SrGe2Br6 (C2/m) / r2SCAN+rVV10 / mean distance between the strontium site and the 6 closest atoms: 3.021 angstrom